Within r²SCAN+rVV10, trigonal Bi3TeCl7 (P3m1) is found to have an effective mass of holes in the a–b plane of 3.7 m₀ and an effective mass of holes in the c direction of 4.3 m₀.
Within r²SCAN+rVV10, orthorhombic CdSnSCl2 (Cmcm) is found to have a mh* (∥ a) of 2.0 m₀, a hole effective mass along the b axis of 2.0 m₀ and an effective mass of holes in the c direction of 3.4 m₀.
Within r²SCAN+rVV10, triclinic C13H10AgF3N4O3S (P-1) is found to have a hole effective mass at 16° from [10−1] of 34 m₀.
RaMgS2 (Pmmn) was studied in r²SCAN+rVV10, where its hole effective mass along the b axis equals 0.60 m₀, its mh* (∥ a) equals 1.1 m₀ and its effective mass of holes in the c direction equals 1.5 m₀.
Na2AgHgF8 (P-1) was studied in r²SCAN, where its hole effective mass at 3° from [1−10] equals 9.2 m₀ and its hole effective mass at 13° from [11−1] equals 32 m₀.
rhombohedral Na3CoGa3O8 (R-3m) was studied in r²SCAN+U, where its effective mass of holes in the a–b plane equals 1.7 m₀.
monoclinic NiSnF4 (C2) was studied in r²SCAN+U+rVV10, where its hole effective mass along the b axis equals 0.73 m₀, its effective mass of holes in the c direction equals 1.9 m₀ and its mh* (⊥ bc plane) equals 34 m₀.
Within r²SCAN+rVV10, monoclinic C10H18O2 (P2_1) is found to have a hole effective mass along the b axis of 6.0 m₀ and a mh* (∥ a) of 8.7 m₀.
rhombohedral PrSI (R-3m) was studied in r²SCAN+rVV10, where its effective mass of holes in the a–b plane equals 1.2 m₀ and its effective mass of holes in the c direction equals 0.63 m₀.
Within r²SCAN, monoclinic CsRbV2O6 (C2/c) is found to have a hole effective mass along the b axis of 10 m₀, a mh* (∥ a) of 13 m₀ and an effective mass of holes in the c direction of 49 m₀.
orthorhombic Na3BaSr2BiAs2 (Amm2) was studied in r²SCAN+rVV10, where its mh* (∥ a) equals 0.21 m₀, its effective mass of holes in the c direction equals 2.5 m₀ and its hole effective mass along the b axis equals 2.7 m₀.
trigonal Mn2PtO6 (P321) was studied in r²SCAN+U, where its effective mass of holes in the a–b plane equals 6.5 m₀ and its effective mass of holes in the c direction equals 5.5 m₀.
CaAl2Se2S2 (Cccm) was studied in r²SCAN, where its effective mass of holes in the c direction equals 0.37 m₀, its mh* (∥ a) equals 1.5 m₀ and its hole effective mass along the b axis equals 2.2 m₀.
monoclinic KCoHfSe3 (P2_1/m) was studied in r²SCAN, where its hole effective mass along the b axis equals 1.6 m₀ and its hole effective mass along [101] equals 2.8 m₀.
Within r²SCAN, monoclinic YS2 (C2/m) is found to have a hole effective mass at 12° from the a axis of 0.74 m₀, a hole effective mass along the b axis of 1.6 m₀ and a hole effective mass at 12° from the normal to the ab plane of 2.5 m₀.
Within r²SCAN+rVV10, rhombohedral LaAg3Se3 (R-3) is found to have an effective mass of holes in the a–b plane of 0.68 m₀ and an effective mass of holes in the c direction of 1.2 m₀.
orthorhombic HAsO2 (Pna2_1) was studied in r²SCAN+rVV10, where its effective mass of holes in the c direction equals 1.2 m₀, its mh* (∥ a) equals 2.3 m₀ and its hole effective mass along the b axis equals 3.2 m₀.
triclinic WO3 was studied in r²SCAN, where its hole effective mass at 4° from the b axis equals 1.7 m₀, its hole effective mass mh* at 4° from the (100) normal equals 2.8 m₀ and its effective mass of holes in the c direction equals 39 m₀.
triclinic C11H11BF2O3S (P-1) was studied in r²SCAN+rVV10, where its hole effective mass at 10° from the b axis equals 4.0 m₀ and its hole effective mass mh* at 19° from the (100) normal equals 11 m₀.
monoclinic Rb2ScPuSe4 (P2/m) was studied in r²SCAN+rVV10, where its hole effective mass along the b axis equals 0.27 m₀, its hole effective mass at 5° from the a axis equals 0.85 m₀ and its hole effective mass at 5° from the normal to the ab plane equals 5.0 m₀.
Within r²SCAN, orthorhombic CdSnO3 (Pnma) is found to have an effective mass of holes in the c direction of 1.6 m₀, a mh* (∥ a) of 3.1 m₀ and a hole effective mass along the b axis of 4.5 m₀.
Within r²SCAN, orthorhombic Bi4Ti3O12 (Aea2) is found to have a hole effective mass along the b axis of 1.2 m₀ and an effective mass of holes in the c direction of 1.3 m₀.
Within r²SCAN+U, monoclinic MgTi23O40 (Cm) is found to have a hole effective mass at 7° from the normal to the ab plane of 46 m₀.
NaLaCd2O4 (I4/mmm) was studied in r²SCAN, where its effective mass of holes in the a–b plane equals 1.4 m₀ and its effective mass of holes in the c direction equals 0.60 m₀.